{"compound": "tetragonal IrLa2Ni3Sn4", "space_group": "P-4m2, No. 115", "system": "Mössbauer signal from 193Ir nuclei", "method": "r2SCAN", "quadrupole splitting ΔEQ of Ir [mm/s]": -1.53, "Vzz(Ir) [×10²¹ V/m²]": -9.95, "asymmetry parameter η of the Ir EFG tensor": 0.00}
{"compound": "xenotime-type AsO4Sc", "system": "Mn-for-Sc substitution (Mn(Sc)), Δμ at the growth limit of lowest defect ΔHf", "method": "r²SCAN with HSE06 band edges", "remark": "further charges may be stable", "defect formation energy at the valence band maximum (q = +4) [eV]": 0.77, "defect formation energy at the valence band maximum (q = +2) [eV]": -0.07, "defect formation energy at the valence band maximum (q = +1) [eV]": -0.22, "defect formation energy at the valence band maximum (q = 0) [eV]": 1.26}
{"compound": "monoclinic IrTe4W", "space_group": "Cm, No. 8", "system": "Mössbauer signal from 193Ir nuclei", "method": "r²SCAN+rVV10", "quadrupole splitting ΔEQ of Ir [mm/s]": 1.80, "Vzz(Ir) [×10²¹ V/m²]": 11.7, "asymmetry parameter η of the Ir EFG tensor": 0.06}
{"compound": "monoclinic AuSn3Sr2", "space_group": "Cm, No. 8", "method": "r2SCAN", "Vzz(Au) [×10²¹ V/m²]": -7.13, "asymmetry parameter η of the Au EFG tensor": 0.40, "absolute value of eQV_zz/h at the gold nucleus [MHz]": 94.2, "highest Au NQR frequency [MHz]": 48.4}